Computed values

PET-OMat-S (machine-learned potential) run on tetragonal IrCoNi4Al6 (I4mm) finished: volume = 12.3 A^3/atom
DFT-r2SCAN run on rhombohedral La4RhAg2In (R-3m), ε_biax = +2% in the (0001) plane finished: strain perpendicular to the (0001) plane = -1.521 %
MACE-MPA-0 (machine-learned potential) run on triclinic Ag5Cu2Au (P1) finished: K0 = 94 GPa
PET-OMat-S (machine-learned potential) run on tetragonal Fe5Si (P4/mmm) finished: G_Hill = 79.98 GPa, VRH Young's modulus = 200.9 GPa, elastic tensor component C11 = 177.8 GPa, elastic tensor component C12 = 87.08 GPa, elastic tensor component C13 = 123.7 GPa, elastic tensor component C33 = 257.9 GPa